Calculated properties

crystal, symmetry, case, method, remark, result
gaseous Rh(EtCp), -, name: (ethylcyclopentadienyl)rhodium, G0W0@ωB97X-D3(BJ)//ωB97X-D3(BJ), not checked against measurements, "binding energy of occupied level 7, counted from the highest, with levels of like energy grouped 9.0 eV; binding energy of occupied level 8, counted from the highest, with levels of like energy grouped 10.1 eV; binding energy of occupied level 9, counted from the highest, with levels of like energy grouped 12.0 eV; binding energy of occupied level 10, counted from the highest, with levels of like energy grouped 12.3 eV; binding energy of occupied level 11, counted from the highest, with levels of like energy grouped 12.5 eV; binding energy of occupied level 12, counted from the highest, with levels of like energy grouped 13.0 eV"
"SiO₂(101) (α-cristobalite, OSiMe3: 2.4 nm⁻², OH: 2.4 nm⁻²)", -, "C atom (in a molecule with no bond to the surface; bonded to H and 2 C; one of 5 alike) of intact adsorbed benzaldehyde, coverage 0.61 × 10¹⁴ cm⁻²", r2SCAN ΔSCF on r2SCAN+rVV10 geometries, "not checked against measurements; one of several forms of this termination; at best metastable, as a reacted form is lower", "core-level C 1s binding-energy shift (relative to C bonded to H and 2 C in gaseous benzaldehyde, a mean over 5 such atoms) -0.50 eV; initial-state part of the C 1s shift (relative to C bonded to H and 2 C in gaseous benzaldehyde, a mean over 5 such atoms) 0.18 eV; final-state (screening) part of the C 1s shift (relative to C bonded to H and 2 C in gaseous benzaldehyde, a mean over 5 such atoms) -0.68 eV"
BN, F-43m, "Cu on B's site, charge +1, spin 3/2, about Td symmetry, nucleus: B with 4 N at 1.54 to 1.57 Å, 2.61 Å from the atom with the most spin, mean of 12 alike", PBEsol on HSE06 geometries, -, isotropic hyperfine parameter a for ¹¹B -2.42 MHz; ¹¹B anisotropic hyperfine constant b (A∥ = a + 2b) 0.85 MHz; integrated spin magnetization in the atom's Voronoi volume 0.006 electrons
rutile tin dioxide, P4₂/mnm, "vacancy-Sb pair (v_Sn–Sb_Sn), charge -2, spin 1/2, about C1 symmetry, nucleus: Sn with 6 O at 2.06 to 2.07 Å, 3.56 Å from the atom with the most spin", r2SCAN on HSE06 geometries, not fully relaxed, integrated spin magnetization in the atom's Voronoi volume -0.001 electrons
F-43m CdTe host with copper incorporated at 6.25% of the cadmium lattice positions (9.0×10²⁰ cm⁻³), -, "neutral dopants in a periodic supercell, lattice constants fixed at the undoped r2SCAN+rVV10 values, without SOC", r²SCAN, not checked against measurements, "ΔE_V on doping (host-core aligned) 0.182 eV; retained spectral weight at the valence band maximum (VBM) 86 %; Cu share of the VB edge 16 %; CBM shift upon doping, with host-core alignment 0.041 eV; CBM spectral weight 100 %; Cu character at the bottom of the conduction band 2.0 %"
m-HfO₂(001)/a-SiO₂ heterostructure, -, O atom (bonded to 1 Si at 1.59 Å and 1 Hf at 1.98 Å with an angle of 144°; 4.5 Å from the defect's centre; 1.3 Å into the amorphous SiO2 from the interface) at an O vacancy (charge 0; 0.6 Å into the amorphous SiO2 from the interface) in a stack, PBEsol ΔSCF on HSE06 geometries, atoms' shifts narrowly missed their lab check; one small model of the interface, "O 1s binding energy shift with respect to the same atom without the defect -0.06 eV; initial-state part of the defect-induced O 1s BE shift (same atom, with vs. without the defect) -0.08 eV; O 1s chemical shift due to final-state effects, relative to the same atom in the defect-free system 0.02 eV"
rutile (titanium dioxide), -, "Os substitutional on Ti, total magnetic moment 0 μB for q = +4 and 1 μB for q = +3", HSE06, an unsure charge correction; depends on the cell's size; the host also self-traps holes; such energies were too low in their lab check, vertical photoionization energy for hole emission from charge state +4 1.53 eV
substitutional Ru on the Ti site 1.3 Å below the Si-terminated C49-TiSi₂(021) surface, -, axes a < c < b, RPBE on rescaled rev-vdW-DF2 geometries, the same calculation in rev-vdW-DF2 missed its lab check on pure metals; the real surface would probably be partly covered by its own adatoms, Ru-for-Ti substitution energy vs. solid ruthenium and titanium 0.98 eV; ΔE_seg (this site minus the equivalent site at 4.5 Å depth) -0.64 eV
"SiH₃N(CH₃)₂ adsorbed on the I-precovered (5.6 nm⁻²), Si-terminated (112) surface of tetragonal MoSi₂", -, surface cell area 1.24 nm², RPBE//rev-vdW-DF2, "the same calculation in rev-vdW-DF2 missed its lab check on clean surfaces; the surface itself rearranges; the layer rearranges into a higher form than its reference, and a lower one may exist; the search may have missed a lower arrangement of the layer", binding energy to the surface (negative if bound) 1.80 eV; shift in adsorption energy vs. the clean surface (positive if weaker) 2.02 eV
SrTiO₃ glass, -, "reaction Ti-O + H2 → Ti-H + H-O of one molecule with one Ti-O bond, at a representative 1.74 Å Ti–O bond, attacked Ti coordinated by 5 O, leaving O by 1 Ti and 3 Sr at 111°, 127° and 142° to the bond", PBE0-D3(BJ) on r2SCAN+rVV10 geometries, the same calculation in r2SCAN+rVV10 missed its lab check on reaction energies; a learned potential made the glass; other bonds change too; the search is unsure in glasses with a metal; reducing the cations instead may be far more favourable; the attacked bond doesn't fully break, "net reaction energy E_rxn (reference: molecule in vacuum and empty glass matrix, negative values favorable) 0.58 eV"
(0001)-oriented β-Si₃N₄ with surface concentrations of 6.0 × 10¹⁴ NH₂/cm² and 6.0 × 10¹⁴ NH/cm², -, "C atom (in a molecule with no bond to the surface; bonded to 3 H and N; one of 4 alike) of intact adsorbed Zr(NEtMe)4, coverage 0.67 × 10¹⁴ cm⁻²", HSE06 ΔSCF on r2SCAN+rVV10 geometries, "its lab check passed, but had no case like this", "C 1s BE (vs. E_vac of the adsorbate-free surface, one-point calibration to experiment) 289.69 eV"
4H-silicon carbide, -, "Ti-Cl pair (Ti_Si–Cl_C), 4H polytype, charge +2, spin 1/2, on the quasi-cubic site of C and the quasi-cubic site of Si, about Cs symmetry, nucleus: Cl with 3 Si at 2.28 to 2.31 Å and 1 Ti at 2.42 Å, part of the defect, 2.42 Å from the atom with the most spin", PBEsol on HSE06 geometries, "rough, as it's sensitive to the k-mesh; the isotropic part lacks core polarization; in a test radical the isotropic part was over 25% off the all-electron value", Fermi contact term for ³⁵Cl 11.0 MHz; axial part b of the chlorine-35 hyperfine interaction (where A∥ = a + 2b) -0.19 MHz
m-hafnium oxide, -, "Ti-C pair (Ti_Hf–C_O), charge -1, spin 1/2, on the O site with 4 Hf at a mean 2.20 Å, about C1 symmetry, nucleus: Ti with 6 O at 1.93 to 2.36 Å and 1 C at 1.98 Å, part of the defect, 1.98 Å from the atom with the most spin", HSE06, "transition-metal guests' couplings missed their lab check; this charge is never the stable one; much of the isotropic part may be the PAW potential's error; the orbital term is left out, and may be large", ⁴⁷Ti hyperfine matrix eigenvalue with the smallest absolute value 0.30 MHz; principal value of A(⁴⁷Ti) with the second-largest magnitude 1.90 MHz; principal titanium-47 hyperfine parameter of greatest magnitude 2.51 MHz; core contribution to A_iso(⁴⁷Ti) -2.35 MHz
perovskite PbTiO3, -, "(110) film at -2% biaxial strain, space group Pm, pseudocubic axes a ≤ b, single domain at 0 K and fixed strain", LDA, "the same calculation in r2SCAN+rVV10 missed its lab check; the cell is polar, so this may be a frozen ferroelectric's response; one mode may be slightly unstable", avg. static dielectric constant κ 149; static out-of-plane permittivity 43.5; static dielectric constant ε_0 in the a direction 130; total (electronic + ionic) dielectric constant along b 94.7; static permittivity ε_c 221
3C-gallium phosphide, -, "Cd-Cd pair (Cd_Ga–Cd_Ga), charge -1, spin 1/2, about C2v symmetry, nucleus: Ga with 4 P at 2.30 to 2.37 Å, 2.3 Å from the atom with the most spin, mean of 2 alike", DD-PBE0 on HSE06 geometries, the isotropic part lacks core polarization, ⁶⁹Ga isotropic hyperfine coupling -34.9 MHz; dipolar hyperfine coupling T(⁶⁹Ga) (A∥ = A_iso + 2T) -1.01 MHz
ion-pair production in the gas phase (e + Ru(PF₃)₅ → Ru(PF₃)₄⁺ + PF₃⁻ + e), -, -, r2SCAN-D4//ωB97X-D3(BJ), not checked against measurements; the double hybrid and the other functionals disagree, thermochemical threshold at 0 K 9.58 eV
alpha-alumina, -, "Fe interstitial, defect charge +3, spin moment 1 μ_B, n_def = 1×10²⁰ cm⁻³, scattering by free carriers excluded, direction-averaged", HSE06 (partly with r2SCAN force constants) + T-matrix and Boltzmann transport, the same calculation in r2SCAN missed its lab check on dopants that give free carriers; the defect's scattering is probably a little low; leaves out scattering by the defect's spin or reorientation, phonon thermal conductivity at 200 K 43.7 W/(m K); phonon thermal conductivity at 400 K 20.2 W/(m K); phonon thermal conductivity at 600 K 14.0 W/(m K)
Ga₂O₃ in the amorphous phase, -, "O atom (bonded to 3 Ga; 2.74 Å from the defect) at an O vacancy (charge +2; the missing O was bonded to 3 Ga; nearest metals Ga at 2.1 Å, Ga at 2.2 Å, Ga at 3.0 Å, Ga at 3.1 Å and Ga at 3.3 Å)", LAK on r2SCAN geometries, such values missed their lab check; a learned potential made the glass, C_Q (e²qQ/h) of ¹⁷O 3.91 MHz
alpha-gallium nitride, -, "O-B pair (O_N–B_Ga), charge +1, Cs symmetry, local vibrational mode: the 3rd highest of 10, mostly of atoms other than the defect's B and O", r²SCAN, -, fraction of the mode's kinetic energy on one N atom 1.54 Å from the defect B atom 0.33; mode kinetic energy fraction on N at 1.53 Å from the defect B atom (higher value of 2 such neighbors) 0.30; fractional contribution to the mode's kinetic energy from the smaller contributor of 2 nitrogen atoms 1.53 Å from the defect's boron 0.30
amorphous In-Ga-Zn oxide (In:Ga:Zn = 3:2:1), -, "O atom (of a hydroxyl; neighbours Zn at 2.04 Å (which has 5 O), Zn at 2.15 Å (3 O), In at 2.51 Å (6 O); H at 0.993 Å; 0.99 Å from the defect) at interstitial H (charge -1; as a hydroxyl; nearest metals Zn at 2.2 Å, Zn at 2.4 Å, Zn at 2.5 Å, In at 3.0 Å and In at 3.1 Å)", LAK on r2SCAN geometries, "such values missed their lab check; a learned potential made the glass; the structure isn't a minimum in HSE06; it may ionize in a larger cell; metals trap two of the electrons, and in HSE06 such forms are almost never as stable as charge +1", C_Q (e²qQ/h) of ¹⁷O -4.81 MHz; quadrupolar asymmetry parameter η_Q 0.43
bilayer ZnI₂ with CdI₂-type layers in parallel AbC AbC registry, -, "bottom-up stacking notation, uppercase anions", rev-vdW-DF2, not checked against measurements, interlayer shear mode of rigid layers 12.5 cm-1; ω_LBM (rigid layers) 24.0 cm-1
HZO, Pc, "H-Ga pair (Hᵢ–Ga_Hf), polar orthorhombic phase, Hf and Zr in alternate (001) planes, charge -1, spin 1/2, about C1 symmetry, nucleus: O with 1 Ga at 1.99 Å, 2 Zr at 2.17 to 2.21 Å and 1 Hf at 2.23 Å, 1.99 Å from the atom with the most spin", DD-PBE0 on HSE06 geometries, this charge is never the stable one, isotropic ¹⁷O hyperfine constant A_iso -70.2 MHz; ¹⁷O dipolar hyperfine coupling T (A∥ = a_iso + 2T) -8.80 MHz; integrated spin magnetization in the atom's Voronoi volume 0.062 electrons
H:Si₀.₅Ge₀.₅(100)-(2×1) with both atoms of every dimer singly H-terminated, -, "C atom (in C9H21O3Ti; bonded to 3 H and C; one of 6 alike) of the adsorbed product of the step Si-H* + Ti(OiPr)4 → Si-Ti(OiPr)3* + iPrOH, coverage 0.82 × 10¹⁴ cm⁻²", PBEsol ΔSCF on r2SCAN+rVV10 geometries, "its lab check passed, but had no case like this; one random arrangement of the alloy; the product may have lower forms", "C 1s BE (vs. E_vac of the adsorbate-free surface, one-point calibration to experiment) 289.85 eV"
aqueous reaction SiF3(N(CH3)(SiH3)) + H3PO4 → SiH3(NHCH3) + SiF3(OP(O)(OH)2), -, "1 M in pure H2O, no dissociation, no explicit solvent waters", ωB97M-V/SMD//B3LYP-D4, checked against only a few measurements, "Gibbs free energy change for the reaction at 25 °C -10.2 kJ mol⁻¹; reaction energy (electronic, no ZPE or thermal corrections) -10.1 kJ mol⁻¹"
p(2×2)-O on Ru(0001) at a quarter monolayer in hcp hollows, -, "band of the skeletal bend at N bonded to two C and two Ru (mixed with the rock of CH3 bonded to N; symmetric Ru-N stretch of N bonded to two C and two Ru; the highest in wavenumber of 3 such; one mode per cell) at the reacting site after the step Ti(NMe2)4 → Ti(NMe2)3* + NMe2*, cell area 1.0 nm²", r2SCAN+rVV10, not checked against measurements; the product may have lower forms, out-of-plane IR intensity per cell 0.1 km/mol
reaction Hf(N(CH3)2)3(NH)* → Hf(N(CH3)2)2(NH)* + N(CH3)2* on Hf/N-terminated HfN(100), -, -, r2SCAN+rVV10//rev-vdW-DF2, this method puts whole depositions too far uphill, reaction energy at infinite separation of the adsorbed species 0.40 eV
"lone V atom adsorbed on Cl-covered Si(100)-2×1 (two Cl per dimer, one on each Si atom)", -, -, HSE06+D3(BJ)//r2SCAN+rVV10, "the same calculation in r2SCAN+rVV10 missed its lab check on metal adatoms; the adatom is metastable, as it's lower once it enters or rearranges the surface; may depend on the cell and k-mesh", ΔE_ads from the free atom (negative = exothermic) -3.224 eV
cubic diamond (carbon), -, "Be-B pair (Be_C–B_C), charge 0, spin 1/2, about Cs symmetry, nucleus: C with 4 C at 1.53 to 1.55 Å, 2.41 Å from the atom with the most spin, mean of 2 alike", HSE06, probably depends on the cell's size, ¹³C isotropic hyperfine parameter a_iso 11.6 MHz; b(¹³C) (where A∥ = a + 2b) 4.82 MHz; integrated spin magnetization in the atom's Voronoi volume 0.032 electrons; s-projected spin magnetization within the atom's PAW sphere 0.002 electrons; net p-electron spin within the atom's projector augmented-wave sphere 0.024 electrons
InGaZnO4 (R3m) with Ti on 4% of the Zn sites (4.9×10²⁰ cm⁻³), -, "crystal with Ga and Zn in separate layers, periodic array of neutral dopants, at the undoped r2SCAN lattice, no spin-orbit coupling", r²SCAN, the same calculation in HSE06 missed its lab check, rigid-band blue shift of the absorption edge of the undoped host at the same electron density 1.141 eV; optical mass for the same number of electrons added to the frozen bands of the undoped host 0.415 m_e; unscreened plasma energy of the undoped host in the rigid-band approximation at the same electron concentration 1.81 eV
a-GaZnO (Ga:Zn = 2:1), -, "Zn atom (bonded to 5 O; to 4 O without the defect; 2.46 Å from the defect) at an O vacancy (charge +2; the missing O was bonded to 2 Ga and 1 Zn; nearest metals Ga at 2.0 Å, Ga at 2.3 Å, Zn at 2.5 Å, Ga at 3.1 Å and Ga at 3.4 Å)", LAK on r2SCAN geometries, such values missed their lab check; a learned potential made the glass; includes a lasting rearrangement of the glass, C_Q(⁶⁷Zn) -25.4 MHz
gaseous AlCl(AsH3), -, name: (arsine)chloroaluminium, binary-encounter-Bethe (BEB) theory on G0W0 levels//ωB97X-D3(BJ), not checked against measurements, ⟨σ_ion v⟩ for Maxwellian electrons at kT_e = 2 eV 7.2e-16 m³/s; ⟨σ_ion v⟩ for Maxwellian electrons at kT_e = 3 eV 4.8e-15 m³/s; ⟨σ_ion v⟩ for Maxwellian electrons at kT_e = 5 eV 2.6e-14 m³/s; ⟨σ_ion v⟩ for Maxwellian electrons at kT_e = 10 eV 1.1e-13 m³/s
vacuum-separated ZrO₂ (001) slab containing 6 cation planes and constructed from the non-centrosymmetric orthorhombic structure (space group Pca2_1), -, "polar axis c, 1×2 cell, with 2 × (OH⁻ added on the positive face and H⁺ added on the negative face), doped with 1 N for O and 1 F for O per 53 Å² cell, dopants in the outermost cation layer at the polarization's positive face", one-shot HSE06 on r2SCAN+rVV10 orbitals and geometries, not checked against measurements; includes a lasting rearrangement of the host, ΔE_sol for host + HF + NH₃ → N-doped host + H₂O 0.106 eV per N